First-principles data

We ran hybrid DFT (HSE06) on Na2VCl5 (C2/m) and found that its calculated minimum vertical gap between the valence and conduction bands is 3.01 eV.

We ran r2SCAN+U on Zn2NiF6 (C2/m, #12) and found that its calculated minimum vertical gap between the valence and conduction bands is 4.37 eV.

When Tl2CdSnO6 (R3, #146) is calculated with DFT (r2SCAN), the calculated minimum vertical gap between the valence and conduction bands is 0.34 eV and the calculated fundamental gap including spin–orbit effects is 0.24 eV.

When MnTl2SnPo4 (I-42m, #121) is calculated with hybrid DFT (HSE06), the calculated minimum vertical gap between the valence and conduction bands is 0.51 eV.